Simulation summary

- O(2×1)/Mo(110) with threefold-hollow adsorption at θ_O = 0.5, surface Mo atom (bonded to O and 10 Mo, and to O of the adsorbate; 1.0 Å below the adsorbate-free surface's top heavy atom) beside intact adsorbed tricarbonyl(1,3-cyclohexadiene)ruthenium, surface coverage 0.89 nm⁻²: r2SCAN ΔSCF on r2SCAN+rVV10 geometries (remark: its lab check passed, but had no case like this; a bond of the surface opens) core-level Mo 3d5/2 binding energy (from the Fermi level, calibrated to one measured line) 228.28 eV, core-level Mo 3d5/2 binding-energy shift (relative to the substrate's own line) 0.38 eV, initial-state part of the Mo 3d5/2 shift (relative to the substrate's own line) 0.51 eV, final-state (screening) part of the Mo 3d5/2 shift (relative to the substrate's own line) -0.13 eV